DFT results

When As$_{2}$KMg$_{4}$RbS$_{2}$ [C222] is calculated with HSE, the theoretical bandgap is 1.71 eV.